Computed values

Within RPBE, Ge₃O₈Si [Pmmm, #47] is found to have an energy per atom referenced to the Immm atomic arrangement of 9.013 meV/atom.